Relaxed structures from a DFT study of the recoil ejection of O from the surface of initially bare Ru(0001), then modified (added O: 7.9 per nm²)

They can include metastable forms, forms that only their symmetry keeps from distorting, and reference structures, such as a clean host or a free molecule. Many lattices were held, and may come from another functional. Learned potentials proposed many of the starting structures, and made any amorphous part.

A slab (6 O and 60 Ru atoms), relaxed in r2SCAN with the first 24 atoms held:
66
Lattice="9.3427 0 0 -4.6713 8.091 0 0 0 23.7" pbc="T T F"
Ru 3.114 0 2
Ru 7.786 0 2
Ru 0.779 1.349 2
Ru 5.45 1.349 2
Ru -1.557 2.697 2
Ru 3.114 2.697 2
Ru 0.779 4.045 2
Ru 5.45 4.045 2
Ru -1.557 5.394 2
Ru 3.114 5.394 2
Ru -3.893 6.742 2
Ru 0.779 6.742 2
Ru 1.557 0 4.126
Ru 6.229 0 4.126
Ru -0.779 1.349 4.126
Ru 3.893 1.349 4.126
Ru 1.557 2.697 4.126
Ru 6.229 2.697 4.126
Ru -0.779 4.045 4.126
Ru 3.893 4.045 4.126
Ru -3.114 5.394 4.126
Ru 1.557 5.394 4.126
Ru -0.779 6.742 4.126
Ru 3.893 6.742 4.126
Ru 0.777 1.341 6.223
Ru 3.113 2.69 6.223
Ru 5.448 4.038 6.223
Ru -1.559 5.386 6.223
Ru 0.777 6.735 6.223
Ru 3.112 8.084 6.223
Ru 5.446 1.335 6.263
Ru 7.782 2.683 6.263
Ru 0.775 4.032 6.263
Ru 3.11 5.38 6.263
Ru 5.446 6.729 6.263
Ru -1.561 8.077 6.263
Ru 6.226 0.011 8.414
Ru 3.908 1.335 8.386
Ru -0.781 1.359 8.414
Ru 1.555 2.708 8.414
Ru 6.244 2.683 8.386
Ru -0.763 4.032 8.386
Ru 3.89 4.056 8.414
Ru -3.117 5.405 8.414
Ru 1.572 5.38 8.386
Ru 3.908 6.729 8.386
Ru -0.781 6.753 8.414
Ru -3.099 8.077 8.386
Ru 7.751 0.046 10.481
Ru 0.744 1.395 10.481
Ru 3.08 2.743 10.481
Ru 5.415 4.092 10.481
Ru -1.592 5.441 10.481
Ru 0.744 6.789 10.481
Ru 5.481 1.296 10.563
Ru -1.526 2.644 10.563
Ru 0.81 3.993 10.563
Ru 3.145 5.341 10.563
Ru -3.862 6.69 10.563
Ru -1.526 8.038 10.563
O 1.522 0.067 11.726
O 3.858 1.416 11.726
O 6.193 2.764 11.726
O -0.814 4.113 11.726
O 1.522 5.461 11.726
O 3.858 6.81 11.726
